Calculated properties

gas-phase reaction Zr(NMe2)3(OSiH3) → Zr(NMe2)3 + OSiH3; PBE0-D3(BJ); interatomic distance from zirconium to the oxygen atom of the leaving ligand in the reactant: 1.986 Å; Wiberg-Mayer bond order to the leaving group (total): 0.80; reciprocal of the compliance constant of the bond that breaks: 295 N/m; net Bader charge on the leaving group in the reactant: -0.73 e; De to unrelaxed fragments: 583 kJ mol⁻¹
gas-phase reaction Zr(OMe)3(OtBu) → Zr(OMe)3 + OtBu; PBE0-D3(BJ); interatomic distance from zirconium to the oxygen atom of the leaving ligand in the reactant: 1.923 Å; Wiberg-Mayer bond order to the leaving group (total): 0.96; reciprocal of the compliance constant of the bond that breaks: 374 N/m; net Bader charge on the leaving group in the reactant: -0.66 e; De to unrelaxed fragments: 504 kJ mol⁻¹